At the DFT-r2SCAN level, MnTl3 (P42/mnm, No. 136) shows a K0 of 36 GPa.
According to r2SCAN+rVV10, CoC6H2O4N2·4H2O (P-1, No. 2) has an average volume per atom of 9.0 Å³/atom.
According to DFT-r2SCAN, GaSiO3 (P1) has a K0 of 48 GPa.
Experiment gives Li2SiO3 (Cmc21) a density of 2.52 g/cm³ (298 K). According to r2SCAN+rVV10, Li2SiO3 (Cmc21) has a volumetric mass density of 2.58 g/cm³, an energy relative to the most stable decomposition products of -45 meV per atom and a cohesive energy of 5.53 eV atom⁻¹.